fluorinated α-Al2O3(0001), with 10.2 F per nm², ligand transfer F* + HCOOH → HCOO* + HF, which hands HCOO to a top Al atom (originally bonded to 2 O and 2 F), 1.37 nm² cell by ωB97M-V//r2SCAN+rVV10 (remark: r2SCAN+rVV10 missed its lab check on barriers; a lower path may exist; the starting site has a lower form) -> activation barrier relative to the adsorbed state 1.29 eV, ETS − E_separated reactants -0.40 eV, ETS − E_products(ads) 0.93 eV, effective barrier including desorption, defined as the largest rise from any state to a later state 1.29 eV